First-principles data

DFT (r2SCAN) gives WC-type WN (11-20) (d_slab = 5.7 Å) (remark: doubtful: it includes the strain energy of another functional's geometry) a surface energy σ of 1.9 J/m^2.
DFT (PBE) gives IrCoSi2 (010) in Pmc2_1 (d_slab = 6.2 Å) a vacuum work function of 4.8 eV.
PET-OMAD-S (machine-learned potential) gives BaPd2PAs in P4mm a C44 of 26.75 GPa.
DFT (r2SCAN) predicts that Ta2Se3S in P3m1 has a density of electronic states g(E) within roughly 0.4 eV on either side of the Fermi level of 0.451 states/eV per atom.
PET-MAD-S 1.6+D3(BJ) (machine-learned potential) gives BiScTe3 in Cm a K0 of 36 GPa.
HSE06@PBE predicts that Li2PdO2 (010) in Immm (d_slab = 5.7 Å) has a VBM depth below vacuum of 5.4 eV.
mBJ predicts that As substituting for S (next to 3 Cd and 1 Zn) in Cd2ZnS2Se in P3m1 (12.5% As) has a largest single-site spin moment (m_max) of 0.348 μB.
DFT (PBEsol) gives Hf replacing Zr (site 3 of 3) in Zr5CN4 in R-3m (5% Hf-doped) a lattice constant a of 3.237 Å, a lattice parameter c of 39.61 Å, a ⟨dNN⟩ (dopant site, 6-fold coordination) of 2.282 Å and a relative change in mean atomic volume of -0.212 %.
DFT (PBEsol) predicts that TiVN2 (110) in P4/mmm (d_slab = 4.1 Å) has a vacuum work function of 3.2 eV.
SevenNet-0+D3(BJ) (machine-learned potential) gives C substituting for N (site 2 of 4) in alpha-Si3N4 in P31c (1 in 16) a substitution energy of 3.7 eV.
DFT (PBEsol) gives Mg2Zn2SnGe3O12 in R3 a computed band gap of 2.3 eV.
PBE0@PBE gives a (110) film of KCl (about 11 Å thick, with Ag for the outermost K) a computed band gap of 4.5 eV.
DFT (PBEsol) gives Sc3In2N5 (110) in I4/mmm (d_slab = 9.2 Å) (remark: doubtful: it includes the strain energy of another functional's geometry) a surface energy σ of 1.2 J/m^2.
DFT (PBEsol) predicts that a two-dimensional crystal of Hf4SeS3Te4 has a computed electronic gap between occupied and empty levels of 0.000 eV.
DFT (r2SCAN) gives a neutral As-on-Al antisite defect (next to 3 As and 1 P) in GaAl2As2P in P3m1 (vs. pure elements, 24 atoms/cell) an energy of formation of 2.8 eV.
LDA (VWN) predicts that Nb replacing Zr in C15 ZrCo2 (12.5% Nb-doped) has a density of electronic states g(E) within roughly 0.4 eV on either side of the Fermi level of 1.294 states/eV per atom.